A neutral Rh vacancy (VRh) (site 2 of 5) in Rh₁₄CuAl in P4/mmm (relative to the pure elements, supercell of 32 atoms) was studied in PBEsol, where its formation energy E_f equals 2.37 eV. Within MS-PBEl, a neutral Na vacancy (VNa) in NaLuRuH₆ in F4̄3m (relative to the pure elements, supercell of 36 atoms) is found to have a formation energy E_f of 3.52 eV.